We ran r2SCAN-D4//ωB97X-D3(BJ) on the reaction Rh(SiH3)(CO)(g) + e⁻ → Rh(SiH3)⁺(g, rearranged) + CO(g) + 2e⁻ (remark: not checked against measurements) and found that its minimum energy thermochemically required for the reaction at 0 K is 9.85 eV.
We ran RPBE on rescaled r2SCAN geometries on a free-standing 1.75 nm thick (0001) film of MoP (P-6m2) (11 atomic layers, both faces Mo-terminated, with 5.5 N atoms/nm² adsorbed in an ordered layer on the top face, 300 K, current along [1-100]) (remark: not checked against measurements) and found that its Sharvin conductance per unit width is 10.4 G₀/nm, its G_ballistic/A is 0.459 ×10¹⁵ S/m², its ballistic conductance per unit area normalised by its bulk value is 0.768, its fraction of bulk conductivity at the same constant scattering time is 0.414 and its G_bal/G_bal,clean along the same crystal direction is 0.757.
When AlN(10-10), with one F on each top Al and one H on each top N, after adsorbing 4.3 HF per nm² (0.93 nm^2 surface supercell) is calculated with r2SCAN+rVV10 (remark: a rebuilt layer, which a real surface needn't reach), the mean atoms-in-molecules (AIM) charge by Bader partitioning for added F with Al coordination number 1 is -0.88 e and the mean F-Al bond length for added F bonded to 1 Al is 1.674 Å.
When *CHNH2 → *CNH2 + *H on the Co/Si-terminated CoSi(100) facet is calculated with harmonic transition-state theory on optB88-vdW//rev-vdW-DF2 (remark: the same calculation in rev-vdW-DF2 missed its lab check on barriers), the log10 of the forward rate coefficient in s⁻¹ at 200 °C is 5.1, the log10 of the forward rate coefficient in s⁻¹ at 300 °C is 6.6, the log10 of the forward rate coefficient in s⁻¹ at 400 °C is 7.7 and the log10 of the reverse rate constant in s⁻¹ at 300 °C, per site at unit coverages is 10.5.
When gaseous NiCl⁺ (triplet, cation of: nickel monochloride) is calculated with PBE0-D3(BJ)//ωB97X-D3(BJ) (remark: the singlet is spin-contaminated, so the true gap is probably about twice this), the relative electronic energy of the singlet (triplet = 0) is 0.51 eV.
When monoclinic Hf0.5Zr0.5O2 (P21/c) alloyed with Ge and Ti at 6.25% and 6.25% of the metal sites, respectively (no applied stress, one SQS realization with cell contents Hf14Zr14Ge2Ti2O64) is calculated with r2SCAN+rVV10, the mean static relative permittivity at constant strain is 21.1, the lowest principal low-frequency permittivity at constant strain, electronic plus ionic is 16.7, the middle eigenvalue of the static dielectric tensor at fixed strain is 21.4 and the largest principal static dielectric constant at fixed strain is 25.2.
When HfCl4 adsorbed on a full inhibitor layer of butylamine (bound by BuNH2 + OH* → C4H10N* + H2O; 4.2 per nm²) on a-HfO2 (6.7 OH/nm²) (lateral cell area 1.19 nm², under 10 Pa of gas) is calculated with transition-state theory on ωB97M-V//r2SCAN+rVV10 (remark: not checked against measurements; it binds more strongly between the inhibitors; one patch of a glass that a learned potential made; rates may be too high at low temperature; with estimated vibrations), the log10(θ) at adsorption-desorption equilibrium for the intact molecule, 250 °C, reactions ignored is -6.0.
When the reaction C5H15N2Si* + H* → CH4 + C4H12N2Si* at a full inhibitor layer of tris(dimethylamino)(methyl)silane (bound by SiMe(NMe2)3 + H* → SiC5H15N2* + C2H7N; 1.4 per nm²) on amorphous SiO2 with 4.1 OH per nm² (1.45 nm² cell) is calculated with transition-state theory on r2SCAN+rVV10 (remark: this method missed its lab check on layers' densities and losses; one patch of a glass that a learned potential made; the saddle may be that of another motion; the slab has a lower form), the Arrhenius activation energy of the forward reaction at 250 °C is 2.76 eV, the base-10 logarithm of the forward frequency factor in s⁻¹ at 250 °C is 14.1, the lg(k_forward/s⁻¹) at 250 °C is -12.5 and the base-10 logarithm of the reverse rate coefficient in s⁻¹ at 250 °C is -17.9.
We ran dielectric-dependent range-separated hybrid r2SCAN on a vacancy of Se in free-standing monolayer WSSe (Janus 2H) (remark: such values missed their lab check) and found that its acceptor ionization energy (0/-) is 2.09 eV, its (0/-) CTL below the CBM is 0.67 eV and its absolute (0/-1) transition level (vacuum level = 0) is -4.02 eV.
We ran r2SCAN-D4//ωB97X-D3(BJ) on the gas-phase dissociative electron attachment e⁻ + Hf(NHMe)(OMe)3 → Hf(NHMe)(OMe)2⁻ + OCH3 (remark: not checked against measurements) and found that its minimum energy thermochemically required for the reaction at 0 K is 4.73 eV.
When a pair of neutral Br and Ba atoms in vacuum (lowest-lying state found, classical elastic scattering, repulsive part of the interaction, vs. relative kinetic energy) is calculated with scalar-relativistic MP2 (remark: not checked against measurements; less sure, as one determinant describes the pair poorly), the σm at 100 eV is 5.78 Å², the σm at 300 eV is 3.48 Å², the σm at 1000 eV is 1.85 Å² and the σm at 3000 eV is 0.966 Å².
We ran r2SCAN+rVV10//rev-vdW-DF2 on the reaction SiO* → O* + Si* on Mo/Si-terminated tetragonal MoSi2(110) (remark: not checked against measurements) and found that its ΔEr (each adsorbed species calculated separately) is -0.59 eV.
When wurtzite Al0.75Sc0.25N with Zn on 4.17% of the cation sites and Zr on 4.17% of the cation sites (stress-free, one quasi-random Al32Sc12Zr2Zn2N48 cell, single domain) is calculated with GGA-PBEsol (remark: not checked against measurements), the stress-form piezoelectric constant (e33) is 2.53 C/m2, the stress-form piezoelectric constant (e31) is -0.74 C/m2, the stress-form piezoelectric constant (e15) is -0.30 C/m2 and the substrate-clamped piezoelectric coefficient (e31,f) is -2.34 C/m2.
We ran PBEsol (partly with r2SCAN force constants) + T-matrix and Boltzmann transport on H on As's site in zinc-blende AlAs (F-43m) (charge +2, H relaxed off the site, no free-carrier scattering, 1e20 defects/cm³, 300 K, relaxation-time approximation) (remark: the same calculation in r2SCAN missed its lab check on dopants that give free carriers; the defect's scattering is probably a little low) and found that its upper cutoff frequency for 50% of the cumulative phonon thermal conductivity is 1.2 THz and its mean free path below which phonons carry 50% of the heat is 280 nm.
When the reaction Mg* + 2 F* + Sn(acac)2(g) → Mg vacancy + MgF(acac)(g) + SnF(acac)(g) at a top Mg atom (originally bonded to 5 F) on MgF2 (110) surface (1.58 nm^2 surface supercell) is calculated with HSE06-D3(BJ)//r2SCAN+rVV10 (remark: r2SCAN+rVV10 missed its lab check on which materials etch), the overall reaction energy per atom removed is 4.82 eV.
When randomly distributed substitutional Ni on Al sites in Al3Ni2 (#164) (10% of Al sites, equivalent to 6.0 per 100 total lattice sites) is calculated with GGA-PBEsol, the r.m.s. atomic displacement √⟨u²⟩ relative to the lattice sites is 0.09 Å and the largest principal strain against the perfect crystal at equal volume (in any cell, uncertain by up to 2 points) is 0.4 %.